First-principles data

Lu4RuOs [P4/mmm] was studied in r2SCAN, where its density equals 11.95 g/cc, its cohesive energy equals 5.68 eV per atom and its Fermi-level density of states equals 0.378 per eV per atom.
FeCoGaSi [F-43m] was studied in r2SCAN, where its elastic shear modulus equals 101 GPa and its Young's modulus of elasticity equals 259 GPa.
Nb4Re3Ge [Im-3m] was studied in r2SCAN, where its atomic volume equals 16.3 Å3/atom.
Within PBEsol, K3TiPt2 [P-3m1] (wavelength: 633, thickness: 10) is found to have a b* of 3, a C* of 3, a fraction of incident solar radiation absorbed by a flat surface of 49 %, a T_vis (daylight, 10 nm thick film) of 53 %, a width of the spectral range with hyperbolic behavior of 0.00 eV and an absolute reflectance anisotropy between polarizations at 633 nm of 10 points.
LuCuSeS [P21/m] (no spin) was studied in r2SCAN+D4, where its calculated lowest direct bandgap equals 1.75 eV.
BiInSe2 [R-3m] was studied in r2SCAN, where its magnetic moment equals 0.00 μ_B/atom.
Within r2SCAN, MoTcRh2 [Pmm2] is found to have an E_f of -0.22 eV per atom.
Within the Bethe-Salpeter equation (on r2SCAN's bands), Rb2TiBr6 [Fm-3m] is found to have a lowest singlet exciton binding energy from the Bethe–Salpeter equation of 1.384 eV, an energy of the first bright exciton relative to the lowest singlet exciton of 429 meV, a total oscillator strength f_tot of the first bright exciton of 0.86 per nm³ and a ΔEST of 143.9 meV.
RbNaSeO3 [P-3m1] was studied in HSE06, where its calculated E_gap equals 5.58 eV.
Na4Cu2OTe2 [I4/mmm] was studied in r2SCAN (remark: without LO-TO splitting), where its maximum zone-center phonon frequency (no LO-TO splitting) equals 775 cm⁻¹.
Within r2SCAN, PdAsP [P213] is found to have a density of 6.92 g/cc, an energy relative to the most stable decomposition products of 47 meV per atom, a cohesive energy of 3.83 eV per atom and a Fermi-level density of states of 0.05 per eV per atom.
Rb3Sb2Br9 [P-3m1] was studied in r2SCAN+rVV10, calibrated, where its IS (121Sb) equals -8.70 mm/s.
Within anisotropic Eliashberg theory in PBEsol, NaPb3 [Pm-3m] is found to have an anisotropic Eliashberg Tc of 4.4 K. Measurements on it find a superconducting temperature of 5.62 K (L1_2).
Within PBEsol, SrYPt2Sb2 [P-3m1] is found to have a density of 9.29 g/cc and a Fermi-level density of states of 0.52 per eV per atom.
LiSbTeO6 [P312] was studied in vdW-DF-cx, where its atomic volume equals 12.3 Å3/atom.
BaPdSbF [P4/nmm] was studied in r2SCAN+rVV10, where its E_f equals -2.09 eV per atom.